r²SCAN predicts that monoclinic As1 Nb2 P1 in Pc, No. 7 ([100]–[010] shear strain: +1.8%) has an E(ε) − E(0) of 1.493 meV per atom and a shear stress τ of 1.600 GPa.

HSE06+BSE gives rhombohedral Bi1 Br6 Li2 Na1 in R3, No. 146 an E_B of the lowest-lying direct exciton of 0.849 eV, an energy of the first bright exciton of 3.576 eV and a 589 nm refractive index with excitonic contributions included of 2.286.

r²SCAN predicts that trigonal La1 Mg2 S3 in P3̄m1, No. 164 has a density of states N(E) averaged over approximately E_F ± 0.2 eV of 0.292 states/eV per atom.

HISS predicts that ScHfMo4 in F-43m (at 10 GPa) has a calculated band gap of 0.00 eV.

HSE12+SOC predicts that trigonal C2 Cs1 K1 Pt1 in P3m1, No. 156 has a calculated band gap of 1.82 eV.

r2SCAN+D3(BJ) gives rhombohedral Cd1 Mg2 Se4 Zn1 in R3m, No. 160 a hole effective mass (harmonic mean over directions) of 0.601 m₀.

PET-MAD-S 1.6 (machine-learned potential) predicts that Li2RaPbSe4 in I-42m (remark: without LO-TO splitting) has a maximum zone-center phonon frequency (no LO-TO splitting) of 267 cm-1.

r²SCAN gives tetragonal Hf1 Ni2 Si2 in I4/mmm, No. 139 a heat of formation of -0.77 eV/atom.

HSEsol+SOC predicts that rhombohedral As4 Ga4 Hg1 Se1 in R3m, No. 160 has a calculated band gap of 0.70 eV.

HSE06 predicts that Mo2WAl9 in Fmmm has a density of states N(E) averaged over approximately E_F ± 0.4 eV of 0.272 states/eV per atom.

GGA-PBEsol gives orthorhombic Ir1 Pt1 Rh1 Ti1 in Pmmm, No. 47 (-3% strain applied along the [100] axis) a lowest optical-branch frequency at the BZ center (negative for an imaginary mode) of 122.2 cm-1.

LDA predicts that Rh3Sn in P63/mmc (remark: doubtful: it includes the strain energy of another functional's geometry) has a heat of formation of -0.23 eV/atom.